First-principles data

ullmannite-type IrSbSe in P213
functional: SCAN
remark: doubtful: it includes the strain energy of another functional's geometry
formation energy: -0.51 eV per atom

LuNiSiN in P4/nmm
functional: GGA-PBEsol
formation energy: -1.19 eV per atom